Calculated properties

| compound | space group | case | experiment | functional | remark | result |
|---|---|---|---|---|---|---|
| K2CaH3F | Immm | - | - | DFT-PBEsol | - | calculated min. direct gap 3.201 eV |
| NbMoSi | P-62m | - | - | hybrid DFT (HSE06) | - | calculated energy band gap 0.00 eV |
| TaV2W3 | Amm2 | with the lattice vectors of TaNb2W3 | - | DFT-PBEsol | - | density of electronic states g(E) within roughly 0.2 eV on either side of the Fermi level 0.945 states/eV per atom; orientation-averaged ρλ product 7.733 10⁻¹⁶ Ω m² |
| MgYIr2In2 | P-3m1 | - | - | mTASK | - | density of electronic states g(E) within roughly 0.2 eV on either side of the Fermi level 0.340 states/eV per atom |
| Pd3Si2 | R-3m | ε_biax = +1.2% in the (0001) plane | - | DFT-PBEsol | - | lowest optical-branch frequency at the BZ center (negative for an imaginary mode) 63.67 1/cm |
| Sc2ZnTiO6 | R-3 | - | - | SevenNet-0 (machine-learned potential) | - | compression modulus 142 GPa |
| HfMoTi2S8 | P3m1 | - | - | rVV10 | without LO-TO splitting | ω_max(Γ) 365 1/cm |
| Cu2MgSiSe2Te2 | Fmm2 | - | - | DFT (r2SCAN) | - | lowest optical-branch frequency at the BZ center (negative for an imaginary mode) 52.31 1/cm |
| ordered Al1.5Ga0.5SbBi | Fmm2 | under uniaxial strain of -3% in the [010] direction | - | PET-OMat-S (machine-learned potential) | without LO-TO splitting | ω_max(Γ) 311 1/cm |
| InGa4Al3N8 | R3m | - | - | r2SCAN+rVV10 | doubtful: it includes the strain energy of another functional's geometry | formation enthalpy -0.94 eV per atom |
| Cs4SSe | R-3m | - | - | DFT (r2SCAN) | - | lowest optical-branch frequency at the BZ center (negative for an imaginary mode) 33.32 1/cm; direction-averaged lattice contribution to the thermal conductivity at 300 K 1.042 W m-1 K-1; κ_lat ⊥ c at 300 K 1.026 W m-1 K-1; c-axis lattice thermal conductivity at 300 K 1.076 W m-1 K-1; mean phonon thermal conductivity κ_ph at 300 K, excluding phonon-isotope scattering 1.043 W m-1 K-1 |
| magnetite (iron(II,III) oxide) | - | under uniaxial strain of +3% in the [001] direction | unstrained Fe3O4 (Fd-3m): ordered moment = 4 μB (powder, for Fe, 298 K, A (tetrahedral) site, room temperature uncertain) | r2SCAN+rVV10 | - | density of electronic states g(E) within roughly 0.4 eV on either side of the Fermi level 0.476 states/eV per atom; spin polarization around the Fermi energy -99.86 %; largest local magnetic moment (spin contribution) 3.956 μ_B; E_strained − E_unstrained 4.174 meV atom⁻¹; uniaxial normal stress (compression negative) 4.320 GPa |
| LaScNi2Sn2 | P-3m1 | P = 2 GPa | - | DFT (r2SCAN) | - | lowest optical-branch frequency at the BZ center (negative for an imaginary mode) 93.71 1/cm |
| YRhAuCu | Pmmm | - | - | DFT (r2SCAN) | - | cell volume per atom 16.9 A^3/atom |
| Sr2K2NiO2S2 | I4/mmm | with the lattice vectors of Sr2K2NiO2Se2 | - | HISS | doubtful | calculated energy band gap 2.18 eV |
| PtPbF6 | R-3 | - | - | hybrid DFT (HSE06) | - | formation enthalpy -1.88 eV per atom |
| RbKTe | P4/nmm | - | - | DFT (r2SCAN) | - | lowest optical-branch frequency at the BZ center (negative for an imaginary mode) 41.67 1/cm; direction-averaged lattice contribution to the thermal conductivity at 300 K 0.658 W m-1 K-1; κ_lat ⊥ c at 300 K 0.699 W m-1 K-1; c-axis lattice thermal conductivity at 300 K 0.576 W m-1 K-1; mean phonon thermal conductivity κ_ph at 300 K, excluding phonon-isotope scattering 0.662 W m-1 K-1 |
| LiNO2 | Imm2 | - | - | hybrid DFT (HSE06) | - | calculated energy band gap 4.12 eV |
| CdTe (cadmium telluride) | - | ε_biax = -1% in the (111) plane | unstrained CdTe (zinc blende, F-43m): band gap = 1.5 eV | DFT (r2SCAN) | - | calculated min. direct gap 1.158 eV |
| BaGeF4 | Amm2 | - | - | SG4 | - | cell volume per atom 18.0 A^3/atom |
| CaZn3O4 | Pm-3m | - | - | DFT (LDA) | doubtful: the cell and its end members may not have kept one structure | excess enthalpy over a mechanical mixture of Fm-3m CaO and Fm-3m ZnO 96.44 meV atom⁻¹ |
| Zr2TiPt | P4/mmm | - | - | DFT (LDA) | without LO-TO splitting | ω_max(Γ) 245 1/cm |
| HfTa2WO10 | P4mm | - | - | r2SCAN0 | - | calculated min. direct gap 4.376 eV |
| CsK2Br3 | P-3m1 | - | - | DFT (LDA) | - | reciprocal of the direction-averaged inverse hole effective mass 1.418 mₑ |